First-principles data

Ti8PbGe3 (Imm2) / DFT-PBEsol / V/N 16 Å³ per atom